{"formula": "niobium telluride (Nb₂Te)", "sg": "P4/nmm", "case": "sheet, 2 layers thick", "xc": "HSE06+D3(BJ)", "electronic DOS in a window of about ±0.2 eV centered on the Fermi energy [states/eV per atom]": 0.588}
{"formula": "MgSc₃In₂ intermetallic", "case": "(10-10) film, film thickness ~9 Å, {211}-oriented with respect to the parent cubic axes, Pb in place of the outermost In", "xc": "HSEsol", "electronic DOS in a window of about ±0.2 eV centered on the Fermi energy [states/eV per atom]": 0.628}
{"formula": "Zr₂RuGa₃ intermetallic", "sg": "P6₃/mmc", "case": "(101̄0) slab, 4.5 Å thick film", "xc": "DFT-HSE06", "electronic DOS in a window of about ±0.2 eV centered on the Fermi energy [states/eV per atom]": 0.726}
{"formula": "yttrium scandium antimonide (YScSb₂)", "sg": "Pmmn", "case": "(0 0 1) slab, 8.4 Å thick film", "xc": "DFT-PBEsol", "electronic DOS in a window of about ±0.2 eV centered on the Fermi energy [states/eV per atom]": 0.257}
{"formula": "V8Co", "sg": "I4/mmm", "case": "(110) surface, 18.5 Å film", "xc": "DFT-r2SCAN", "electronic DOS in a window of about ±0.2 eV centered on the Fermi energy [states/eV per atom]": 1.100}
{"formula": "CuZn₃Ga intermetallic", "sg": "Cmcm", "case": "(1 1 0) slab, 8.1 Å thick film", "xc": "vdW-DF-C09", "electronic DOS in a window of about ±0.2 eV centered on the Fermi energy [states/eV per atom]": 0.314}
{"formula": "Au₃InAl intermetallic", "sg": "P2₁/m", "case": "(0 0 1) slab, 16.1 Å thick film", "xc": "DFT-PBEsol", "electronic DOS in a window of about ±0.2 eV centered on the Fermi energy [states/eV per atom]": 0.293}
{"formula": "nickel vanadium selenide (NiV₂Se₆)", "sg": "C2/m", "case": "sheet, number of layers: 1", "xc": "rVV10", "electronic DOS in a window of about ±0.2 eV centered on the Fermi energy [states/eV per atom]": 0.329}
{"formula": "kullerudite (nickel diselenide)", "case": "(0 0 1) slab, 7.3 Å thick film", "xc": "DFT-r2SCAN", "electronic DOS in a window of about ±0.2 eV centered on the Fermi energy [states/eV per atom]": 0.451}
{"formula": "MgHfSn₂ intermetallic", "sg": "R3̄m", "case": "(101̄0) slab, 3.8 Å thick film", "xc": "DFT-r2SCAN", "remark": "doubtful", "electronic DOS in a window of about ±0.2 eV centered on the Fermi energy [states/eV per atom]": 0.702}
{"formula": "Pd₃Ag₂Sn intermetallic", "sg": "P2/m", "case": "(0 0 1) slab, 13.9 Å thick film", "xc": "rev-vdW-DF2", "electronic DOS in a window of about ±0.2 eV centered on the Fermi energy [states/eV per atom]": 0.376}
{"formula": "Sc2Pt3Sn", "sg": "P-3m1", "case": "(10-10) surface, 8.0 Å film", "xc": "DFT-r2SCAN", "electronic DOS in a window of about ±0.2 eV centered on the Fermi energy [states/eV per atom]": 0.511}
{"formula": "Y₄PdZn₂Al intermetallic", "sg": "R3̄m", "case": "(101̄0) slab, 7.2 Å thick film", "xc": "r2SCAN+SOC", "electronic DOS in a window of about ±0.2 eV centered on the Fermi energy [states/eV per atom]": 0.826}
{"formula": "MgAgBi intermetallic", "case": "(110) film, t ≈ 12 Å, outermost Ag atoms replaced with Au", "xc": "DFT-r2SCAN", "electronic DOS in a window of about ±0.2 eV centered on the Fermi energy [states/eV per atom]": 0.227}
{"formula": "WPt₃ intermetallic", "sg": "Pmmn", "case": "(0 0 1) slab, 9.7 Å thick film", "xc": "DFT-HSE06", "electronic DOS in a window of about ±0.2 eV centered on the Fermi energy [states/eV per atom]": 0.470}
{"formula": "Ca₄Sb₂N", "case": "(100) film, ca. 10 Å thick, in the ordered crystal's own setting, outermost Ca sites occupied by Sr", "xc": "DFT-PBEsol", "electronic DOS in a window of about ±0.2 eV centered on the Fermi energy [states/eV per atom]": 0.961}
{"formula": "Ag2ZnF5", "sg": "Cmcm", "case": "(010) surface, 10.8 Å film", "xc": "DFT (LDA)", "electronic DOS in a window of about ±0.2 eV centered on the Fermi energy [states/eV per atom]": 0.484}
{"formula": "tetragonal dichromium boride(1 0 1) surface", "case": "11.4 Å thick film", "xc": "DFT-HSE06", "electronic DOS in a window of about ±0.2 eV centered on the Fermi energy [states/eV per atom]": 0.490}
{"formula": "IrPt3", "sg": "Pm-3m", "case": "(311) surface, 11.7 Å film", "xc": "HSEsol", "electronic DOS in a window of about ±0.2 eV centered on the Fermi energy [states/eV per atom]": 0.892}
{"formula": "Ti₅AlPb₂ intermetallic", "sg": "I4/mcm", "case": "(1 0 1) slab, 11.6 Å thick film", "xc": "DFT-HSE06", "electronic DOS in a window of about ±0.2 eV centered on the Fermi energy [states/eV per atom]": 0.707}
{"formula": "PtSbSe", "sg": "Pmn21", "case": "(010) surface, 10.3 Å film", "xc": "BEEF-vdW", "electronic DOS in a window of about ±0.2 eV centered on the Fermi energy [states/eV per atom]": 0.698}
{"formula": "FeIrGa", "sg": "P-62m", "case": "(10-10) surface, 4.1 Å film", "xc": "optPBE-vdW", "electronic DOS in a window of about ±0.2 eV centered on the Fermi energy [states/eV per atom]": 1.063, "spin polarization ratio near the Fermi energy [%]": -31.84, "largest single-site spin moment (m_max) [μ_B]": 2.751}
{"formula": "indium telluride (In₃Te)", "sg": "P4/mmm", "case": "(1 1 0) slab, 8.3 Å thick film", "xc": "DFT-r2SCAN", "remark": "doubtful", "electronic DOS in a window of about ±0.2 eV centered on the Fermi energy [states/eV per atom]": 0.267}
{"formula": "FePt₂Ni₂ intermetallic", "sg": "R3m", "case": "(112̄0) slab, 5.3 Å thick film", "xc": "DFT-PBEsol", "electronic DOS in a window of about ±0.2 eV centered on the Fermi energy [states/eV per atom]": 1.422, "spin polarization ratio near the Fermi energy [%]": -69.71, "largest single-site spin moment (m_max) [μ_B]": 3.028}
{"formula": "Rh₄Pt intermetallic", "sg": "I4/m", "case": "(0 0 1) slab, 7.6 Å thick film", "xc": "r2SCAN+SOC", "electronic DOS in a window of about ±0.2 eV centered on the Fermi energy [states/eV per atom]": 1.773}
{"formula": "ScAl₂ intermetallic", "sg": "P6/mmm", "case": "(112̄0) slab, 11.1 Å thick film", "xc": "WC", "remark": "doubtful", "electronic DOS in a window of about ±0.2 eV centered on the Fermi energy [states/eV per atom]": 0.566}
{"formula": "FePt₂Ni₈ intermetallic", "sg": "C2/m", "case": "(1 0 0) slab, 12.3 Å thick film", "xc": "HISS", "remark": "doubtful: the cells may be in different spin or electronic states, so their differences needn't come from the stated change", "electronic DOS in a window of about ±0.2 eV centered on the Fermi energy [states/eV per atom]": 0.215, "spin polarization ratio near the Fermi energy [%]": 3.29, "largest single-site spin moment (m_max) [μ_B]": 3.291}
{"formula": "yttrium platinum telluride (Y₅PtTe₄)", "sg": "I4/mmm", "case": "(1 1 0) slab, 8.9 Å thick film", "xc": "DFT-PBEsol", "electronic DOS in a window of about ±0.2 eV centered on the Fermi energy [states/eV per atom]": 0.706}
{"formula": "V3Rh7", "case": "(100) film, about 13 Å thick ({110} on the underlying cubic axes)", "xc": "DFT-PBEsol", "electronic DOS in a window of about ±0.2 eV centered on the Fermi energy [states/eV per atom]": 0.935}
{"formula": "rhodium nickel telluride (RhNi₂Te₆)", "sg": "P3̄1m", "case": "(101̄0) slab, 5.8 Å thick film", "xc": "DFT-HSE06", "electronic DOS in a window of about ±0.2 eV centered on the Fermi energy [states/eV per atom]": 0.591}
{"formula": "Sc₃Mo₄ intermetallic", "sg": "I4/mmm", "case": "(0 0 1) slab, 12.6 Å thick film", "xc": "DFT-r2SCAN", "electronic DOS in a window of about ±0.2 eV centered on the Fermi energy [states/eV per atom]": 0.871}
{"formula": "MgY2Ga2", "sg": "P4/mbm", "case": "(100) surface, 3.7 Å film", "xc": "DFT-HSE06", "electronic DOS in a window of about ±0.2 eV centered on the Fermi energy [states/eV per atom]": 0.863}